Calculated properties

Within MACE-MPA-0 (machine-learned potential), the Fe-Co-Pt-Ni compound Fe$_2$CoPt$_2$Ni in No. 99 is found to have a formation energy of -0.10 eV/atom.